DFT results

CsSnH3 (cesium tin hydride) (R3m, #160)
functional: r²SCAN+rVV10
density ρ: 3.92 g/cc
E_hull (compound itself excluded from the hull): 49 meV per atom
cohesive energy: 2.39 eV atom⁻¹

PbRh2O4 (lead rhodium oxide) (P21/m, #11)
functional: r2SCAN meta-GGA
density ρ: 8.28 g/cc
E_hull (compound itself excluded from the hull): 56 meV per atom
cohesive energy: 4.55 eV atom⁻¹

AlMo3O8 (aluminum molybdenum oxide) (P-1, #2)
functional: r2SCAN meta-GGA
density ρ: 5.84 g/cc
E_hull (compound itself excluded from the hull): 45 meV per atom
cohesive energy: 5.90 eV atom⁻¹
electronic DOS g(E_F): 0.16 per eV per atom

GaAlO3 (R32)
functional: r2SCAN meta-GGA
density ρ: 5.30 g/cc
E_hull (compound itself excluded from the hull): 20 meV per atom
cohesive energy: 5.67 eV atom⁻¹

ordered Mg0.25Cd0.25Zn0.5P (P21, #4)
functional: r2SCAN meta-GGA
density ρ: 4.29 g/cc
E_hull (compound itself excluded from the hull): 102 meV per atom
cohesive energy: 2.70 eV atom⁻¹

ScW2C3 (scandium tungsten carbide) (P63/mmc, #194)
functional: DFT (PBEsol)
density ρ: 11.36 g/cc
E_hull (compound itself excluded from the hull): 235 meV per atom
electronic DOS g(E_F): 0.42 per eV per atom

In2GeSe (I-42d, #122)
functional: r²SCAN+rVV10
density ρ: 5.42 g/cc
E_hull (compound itself excluded from the hull): 15 meV per atom
cohesive energy: 3.33 eV atom⁻¹

Li2Ag4PbBr8 (lithium silver lead bromide) (P-3m1, #164)
functional: r²SCAN+rVV10
density ρ: 5.78 g/cc
E_hull (compound itself excluded from the hull): 32 meV per atom
cohesive energy: 2.93 eV atom⁻¹